At the HSE06 level, Ta₂AlC MAX phase shows a mean density of states in a window of roughly ±0.2 eV centred on EF of 0.281 states/eV per atom.
At the HSE06 level, NaErO2 (I41/amd) shows a largest on-site spin moment of 2.959 μB.